DFT results

Formula & Space group & Case & Functional & Calculated band gap [eV] & measured \\
\hline
LaGaAl2O6 & P-1 & - & WC & 3.49 & - \\
CaYPS & R3m & - & HISS & 1.57 & - \\
Sc$_{4}$IrCu$_{2}$In & C2/m & - & DFT-LDA & 0.00 & - \\
CaO2 & - & (001) film, about 14 Å thick, with Ba for the outermost Ca & HSE & 1.58 & - \\
Mg$_{5}$Pd$_{4}$In$_{4}$(110) surface & I4/m & 8.6 Å film & HSE & 0.00 & - \\
ZrTaO$_{4}$ & P2$_{1}$/c & - & DFT-LDA & 0.00 & - \\
ScAlV$_{2}$O$_{8}$ & I$\bar{4}$m2 & - & HSE & 4.16 & - \\
La3Rh2NiSn3 & P-62m & (10-10) surface, 19.4 Å film & vdW-DF3-opt2 & 0.00 & - \\
Y$_{2}$Au$_{2}$Hg$_{3}$ & C2/m & - & GGA-PBEsol & 0.00 & - \\
FeSi (iron monosilicide) & - & slab model of the (110) surface, about 14 Å thick, with Os for the outermost Fe & HSE & 0.00 & - \\
ZrMoSi(010) surface & Pnma & 3.5 Å film & HSE & 0.00 & - \\
Zr$_{2}$TiPt$_{2}$Ni & P2$_{1}$/m & - & r²SCAN & 0.00 & - \\
LaAg$_{3}$Al(100) surface & I4mm & 4.3 Å film & HSE & 0.00 & - \\
NiTi(010) surface & Pnma & 8.1 Å film & r²SCAN & 0.00 & bulk NiTi (austenite, Pm-3m): band gap = 0 eV (metallic, no gap) \\
LaGaSbBi & C2221 & - & HSE03 & 0.00 & - \\
SrGeF6 & Fm-3m & (110) surface, 11.9 Å film & r²SCAN & 5.80 & - \\
Sc$_{4}$ZrNi$_{5}$ & P4/mmm & - & HSE & 0.00 & - \\
CaAg2GaS4 & I-42m & - & DFT-LDA & 0.00 & - \\
Ti2ZnAl & P4/mmm & (110) surface, 3.9 Å film & HSE & 0.00 & - \\
SrCa$_{5}$O$_{6}$ & C2/m & - & SCAN & 4.08 & - \\
Zr6AlAs2 & - & (10-10) film, about 13 Å thick (on the ordered crystal's own axes), with Sc for the outermost Zr & HISS & 0.00 & - \\
PbCdOCl$_{2}$(010) surface & P2$_{1}$/c & 12.1 Å film & HSEsol & 4.48 & - \\
ZnB₂C₈N₈ (zinc tetracyanoborate) & No. 164 & two-dimensional crystal, 1 layer & DFT-LDA & 5.13 & - \\
Ca$_{2}$C$_{2}$At(010) surface & C2/c & 4.2 Å film & r²SCAN & 0.00 & - \\